Calculations on Cu₂SnS₃ [Cc] with derived from the RPA on formation and cohesion (on r2SCAN's orbitals) yield a RPA formation energy per S atom of -0.88 eV.

With derived from the RPA on formation and cohesion (on r2SCAN's orbitals), we obtain for chalcopyrite CuAlS₂ a RPA formation energy per S atom of -2.08 eV.